With the study of a defect (r²SCAN+rVV10, against HSE06's band edges), we obtain for Mg on In's site in In7AlSb8 (space group F-43m) a ΔHf of the defect at EF = E_VBM + Eg/2 in its most favorable growth limit of 0.34 eV and a ΔHf of the defect at EF = E_VBM + Eg/2 on its energetically preferred site, in its most favorable growth limit of 0.34 eV.